DFT results

* hexagonal gallium mononitride, pair made of Fe substituting for Ga and Ge substituting for Ga, charge +1, spin 5/2, about Cs symmetry, nucleus: Ga with 4 N at 1.94 to 1.95 Å, 3.19 Å from the atom with the most spin, mean of 2 alike: hybrid DFT (HSE06) ⁶⁹Ga nuclear quadrupole coupling eQV_zz/h -2.71 MHz, nuclear quadrupole coupling asymmetry η 0.82, spin-up minus spin-down electron count in the atom's Voronoi cell 0.009 electrons, s-projected spin magnetization within the atom's PAW sphere 0.002 electrons, p contribution to the site's PAW-sphere spin magnetisation 0.005 electrons, d contribution to the site's PAW-sphere spin magnetisation 0.004 electrons